According to rev-vdW-DF2, CH3CH2I* → C2H5* + I* on ethylbenzene-precovered Ru(0001) (1.3 molecules/nm²) (1.59 nm² cell, PhEt: ethylbenzene) (remark: this method missed its lab check on clean surfaces' barriers; the clean surface's cell may differ in width) has a transition-state destabilization relative to the clean surface, both energies referenced to the gas (positive = less stable) of 0.47 eV. At the r2SCAN+rVV10//rev-vdW-DF2 level, the reaction MoHCp(CO)3* → MoH(CO)3* + (Cp)* on Mo(110) precovered with 9.1 CO per nm² (1.75 nm² cell) (remark: the same calculation in rev-vdW-DF2 missed its lab check on clean surfaces' barriers; only an estimate, as no saddle converged; the clean surface's value is doubtful) shows a transition-state destabilization relative to the clean surface, both energies referenced to the gas (positive = less stable) of 4.20 eV. According to RPBE//rev-vdW-DF2, the elementary step CH3OH* → CH2OH* + H* on CH2CHCH2-covered Ir(111) with 2.9 preadsorbed CH2CHCH2 per nm² (lateral cell area: 1.03 nm²) (remark: it binds differently on the clean surface) has a transition-state destabilization relative to the clean surface, both energies referenced to the gas (positive = less stable) of 0.69 eV.